{"compound": "ordered Sn0.5Si0.5O2", "space_group": "P2, monoclinic", "method": "GGA-PBE", "shortest distance from Si to its first shell of neighbours [Å]": 1.621, "longest distance from Si to its first shell of neighbours [Å]": 1.653}